First-principles data

CaIr4In2Ge4 (I-42m) by DFT (r2SCAN) => DOS effective mass m_d* of the conduction band 2.8 m_e, N_c at 300 K 1.2e+20 cm^-3, energy separation between the two lowest conduction bands 0.00 eV, m_h* 0.32 m_e, density of states effective mass of holes 0.52 m_e, N_v at 300 K 9.5e+18 cm^-3
La5S8Tl (#82) by DFT (r2SCAN) => DOS effective mass m_d* of the conduction band 1.0 m_e, N_c at 300 K 2.7e+19 cm^-3, energy separation between the two lowest conduction bands 0.22 eV, m_h* 0.96 m_e, density of states effective mass of holes 1.5 m_e, N_v at 300 K 4.6e+19 cm^-3
Bi2ClInSe4 (#12) by r²SCAN+rVV10 => DOS effective mass m_d* of the conduction band 0.40 m_e, N_c at 300 K 6.2e+18 cm^-3, energy separation between the two lowest conduction bands 0.77 eV, m_h* 0.54 m_e, density of states effective mass of holes 2.5 m_e, N_v at 300 K 9.8e+19 cm^-3
Ag2BaGeS2Se2 (#42) by r²SCAN+rVV10 => DOS effective mass m_d* of the conduction band 0.20 m_e, N_c at 300 K 2.3e+18 cm^-3, energy separation between the two lowest conduction bands 2.00 eV, m_h* 0.50 m_e, density of states effective mass of holes 0.51 m_e, N_v at 300 K 9.2e+18 cm^-3
Cl2F4GeRb2 (#12) by DFT (r2SCAN) => DOS effective mass m_d* of the conduction band 0.77 m_e, N_c at 300 K 1.7e+19 cm^-3, energy separation between the two lowest conduction bands 2.58 eV, m_h* 7.1 m_e, density of states effective mass of holes 9.0 m_e, N_v at 300 K 6.7e+20 cm^-3
Rb3Sc2Te6U (#12) by r²SCAN+rVV10 => DOS effective mass m_d* of the conduction band 0.96 m_e, N_c at 300 K 2.4e+19 cm^-3, energy separation to the next conduction band of the same spin 0.10 eV, separation between E_c↑ and E_c↓ 0.13 eV, m_h* 4.3 m_e, density of states effective mass of holes 4.3 m_e
BaCo2F8Mg (#2) by r²SCAN+U => DOS effective mass m_d* of the conduction band 2.6 m_e, N_c at 300 K 1e+20 cm^-3, energy separation to the next conduction band of the same spin 0.12 eV, density of states effective mass of holes 28 m_e, N_v at 300 K 3.7e+21 cm^-3, energy offset ΔE to the next same-spin valence band 0.10 eV
Sr5As2P6 (C2/m) by r²SCAN+rVV10 => DOS effective mass m_d* of the conduction band 0.59 m_e, N_c at 300 K 1.1e+19 cm^-3, energy separation between the two lowest conduction bands 0.27 eV, m_h* 0.78 m_e, density of states effective mass of holes 1.4 m_e, N_v at 300 K 4.3e+19 cm^-3